Relaxed structures from a DFT study of these cases:
- solid Tb(diglyme)(hfac)3; molecular crystal
- gaseous Tb(diglyme)(hfac)3

They can include metastable forms, forms that only their symmetry keeps from distorting, and reference structures, such as a clean host or a free molecule. Many lattices were held, and may come from another functional.

The crystal (TbC21H17O9F18), relaxed in rev-vdW-DF2 with the lattice free:
{"group": "Pna2_1", "cell": {"a": 22.187, "b": 11.154, "c": 12.377}, "sites": [["C", "4a", 0.0031, 0.7317, 0.4901], ["C", "4a", 0.0091, 0.2461, 0.398], ["C", "4a", 0.0095, 0.0291, 0.6662], ["C", "4a", 0.0257, 0.6355, 0.5501], ["C", "4a", 0.0567, 0.287, 0.9294], ["C", "4a", 0.0664, 0.1801, 0.437], ["C", "4a", 0.0815, 0.6429, 0.6027], ["C", "4a", 0.1022, 0.0052, 0.7612], ["C", "4a", 0.1024, 0.5345, 0.6699], ["C", "4a", 0.1087, 0.598, 0.2398], ["C", "4a", 0.1191, 0.2482, 0.4497], ["C", "4a", 0.1198, 0.728, 0.2776], ["C", "4a", 0.1249, 0.818, 0.1988], ["C", "4a", 0.1404, 0.9346, 0.2303], ["C", "4a", 0.1526, 0.9163, 0.7733], ["C", "4a", 0.1534, 0.0286, 0.1425], ["C", "4a", 0.1722, 0.195, 0.4877], ["C", "4a", 0.2284, 0.3667, 0.0708], ["C", "4a", 0.2286, 0.274, 0.5019], ["C", "4a", 0.237, 0.3372, 0.8805], ["C", "4a", 0.2383, 0.8428, 0.6743], ["F", "4a", 0.0032, 0.2344, 0.2883], ["F", "4a", 0.0094, 0.3652, 0.4209], ["F", "4a", 0.0414, 0.8017, 0.9436], ["F", "4a", 0.0466, 0.2832, 0.8207], ["F", "4a", 0.0583, 0.5518, 0.286], ["F", "4a", 0.067, 0.4361, 0.6563], ["F", "4a", 0.0845, 0.3926, 0.9522], ["F", "4a", 0.0969, 0.1976, 0.952], ["F", "4a", 0.1025, 0.5628, 0.7774], ["F", "4a", 0.1026, 0.5871, 0.1307], ["F", "4a", 0.1219, 0.1312, 0.1624], ["F", "4a", 0.1389, 0.9904, 0.041], ["F", "4a", 0.156, 0.5266, 0.2702], ["F", "4a", 0.1598, 0.5025, 0.6434], ["F", "4a", 0.2131, 0.0582, 0.1416], ["F", "4a", 0.2224, 0.7223, 0.9539], ["F", "4a", 0.2229, 0.3862, 0.4596], ["F", "4a", 0.2418, 0.2864, 0.6092], ["H", "4a", 0.0004, 0.4466, 0.0557], ["H", "4a", 0.0144, 0.1275, 0.6625], ["H", "4a", 0.0144, 0.0033, 0.0946], ["H", "4a", 0.0146, 0.9957, 0.2408], ["H", "4a", 0.0728, 0.0029, 0.8331], ["H", "4a", 0.1183, 0.3438, 0.4322], ["H", "4a", 0.1198, 0.0973, 0.7508], ["H", "4a", 0.1204, 0.7958, 0.1137], ["H", "4a", 0.1353, 0.8249, 0.7881], ["H", "4a", 0.1825, 0.9431, 0.8403], ["H", "4a", 0.1885, 0.3079, 0.0657], ["H", "4a", 0.1994, 0.273, 0.8862], ["H", "4a", 0.214, 0.4613, 0.065], ["H", "4a", 0.2196, 0.4271, 0.8602], ["H", "4a", 0.2242, 0.7482, 0.6802], ["H", "4a", 0.2312, 0.8072, 0.3187], ["H", "4a", 0.233, 0.3663, 0.2438], ["O", "4a", 0.0261, 0.8343, 0.4751], ["O", "4a", 0.0595, 0.0689, 0.4513], ["O", "4a", 0.0679, 0.9724, 0.6667], ["O", "4a", 0.118, 0.7296, 0.6034], ["O", "4a", 0.1248, 0.7397, 0.3786], ["O", "4a", 0.1472, 0.974, 0.3253], ["O", "4a", 0.1804, 0.0876, 0.5164], ["O", "4a", 0.1858, 0.9187, 0.6733], ["O", "4a", 0.2312, 0.8399, 0.4823], ["Tb", "4a", 0.1247, 0.9076, 0.5019]]}

A free molecule (21 C, 18 F, 17 H, 9 O and 1 Tb atoms), relaxed in rev-vdW-DF2:
66
pbc="F F F"
H -2.876 -3.444 1.483
H 0.555 -2.556 -4.044
H -2.37 3.527 2.407
H -0.64 3.33 -2.269
H 0.146 2.561 -3.703
H -1.116 1.674 -2.762
H 0.357 -2.078 2.635
H 1.936 -1.985 3.48
H 0.751 -0.628 3.629
H 1.565 3.484 -0.987
H 2.16 3.085 -2.637
H 3.613 -0.644 2.63
H 2.585 0.838 2.724
H 3.836 2.491 -0.865
H 3.285 1.044 -1.793
H 3.763 -0.399 0.15
H 4.373 1.076 0.997
F -1.878 -5.286 0.348
F 0.298 -5.003 0.449
F -0.791 -4.51 -1.396
F -4.124 0.008 2.275
F -2.92 -0.758 3.947
F -4.291 -2.1 2.871
F -2.524 -0.551 -4.189
F -2.922 -2.311 -2.932
F -1.69 -2.506 -4.74
F 3.624 -2.898 -1.948
F 2.866 -3.063 -4.002
F 3.832 -1.205 -3.332
F 0.36 2.031 4.511
F 1.058 3.849 3.494
F -0.976 3.764 4.322
F -4.176 3.758 0.897
F -4.339 1.941 -0.326
F -3.287 3.702 -1.113
O -0.086 -2.248 0.095
O -1.487 -0.411 1.541
O -1.005 -0.579 -1.857
O 1.784 -0.913 -1.415
O 0.349 1.697 1.779
O -1.577 1.641 -0.228
C -2.136 -2.687 1.24
C 0.496 -1.904 -3.177
C -1.745 2.855 1.827
C -1.022 -3.016 0.451
C -2.261 -1.39 1.75
C -0.743 -1.354 -2.822
C 1.66 -1.629 -2.448
C -0.497 2.466 2.324
C -2.174 2.423 0.564
O 0.724 1.786 -1.859
O 1.719 -0.805 1.776
O 2.487 1.247 0.122
C -0.858 -4.471 -0.036
C -3.418 -1.068 2.714
C -1.974 -1.693 -3.686
C 2.996 -2.22 -2.945
C -0.027 3.039 3.675
C -3.512 2.961 0.015
C -0.284 2.382 -2.704
C 1.156 -1.405 2.96
C 1.847 2.657 -1.668
C 2.882 -0.016 2.09
C 2.974 1.839 -1.094
C 3.483 0.454 0.793
Tb 0.204 0.12 0.011

A free molecule (21 C, 18 F, 17 H, 9 O and 1 Tb atoms), relaxed in rev-vdW-DF2:
66
pbc="F F F"
H -2.878 -3.428 1.497
H 0.527 -2.613 -4.002
H -2.357 3.565 2.37
H 0.187 2.511 -3.743
H -1.085 1.638 -2.803
H -0.615 3.3 -2.329
H 1.907 -1.935 3.52
H 0.738 -0.56 3.635
H 0.331 -2.024 2.667
H 1.579 3.47 -1.02
H 2.187 3.056 -2.662
H 3.606 -0.622 2.651
H 2.585 0.865 2.723
H 3.85 2.48 -0.873
H 3.305 1.023 -1.79
H 3.764 -0.406 0.166
H 4.378 1.075 0.999
F -1.818 -5.298 0.469
F 0.354 -4.969 0.466
F -0.827 -4.534 -1.336
F -4.147 0.05 2.204
F -2.992 -0.721 3.909
F -4.346 -2.054 2.803
F -2.969 -2.309 -2.823
F -1.744 -2.669 -4.61
F -2.526 -0.656 -4.206
F 3.6 -2.943 -1.968
F 2.852 -3.047 -4.029
F 3.827 -1.215 -3.305
F 0.225 2.004 4.54
F 1.113 3.747 3.541
F -0.955 3.838 4.278
F -4.151 3.795 0.835
F -4.286 2.006 -0.43
F -3.204 3.779 -1.149
O -0.073 -2.242 0.131
O -1.51 -0.385 1.516
O -1.017 -0.602 -1.835
O 1.78 -0.922 -1.416
O 0.348 1.701 1.78
O -1.544 1.672 -0.254
C -2.139 -2.671 1.25
C 0.475 -1.946 -3.147
C -1.731 2.886 1.799
C -1.009 -3.009 0.489
C -2.282 -1.365 1.73
C -0.764 -1.402 -2.783
C 1.648 -1.648 -2.441
C -0.496 2.479 2.314
C -2.145 2.459 0.529
O 0.746 1.763 -1.882
O 1.715 -0.785 1.792
O 2.494 1.245 0.117
C -0.833 -4.47 0.025
C -3.461 -1.03 2.664
C -2.005 -1.773 -3.619
C 2.982 -2.233 -2.949
C -0.041 3.031 3.679
C -3.465 3.014 -0.044
C -0.253 2.346 -2.746
C 1.137 -1.356 2.984
C 1.867 2.637 -1.69
C 2.88 0.002 2.101
C 2.989 1.825 -1.101
C 3.485 0.455 0.8
Tb 0.209 0.125 0.01
